Calculated properties

crystal; symmetry; experimental value; theory; theoretical VBM–CBM gap [eV]
ordered Ge0.5Si0.5O2; No. 82; -; rSCAN; 5.45
ordered Mg0.5Zn0.5O; No. 115; Mg0.5Zn0.5O (alloy): band gap = 4.5 eV (film, metastable solid solution); RPBE; 1.98
Pb2Ge2Se2TeS; No. 6; -; HSE06@PBE; 0.81
Sr2HfZrO6; P21/c; -; HSE06@PBE; 5.79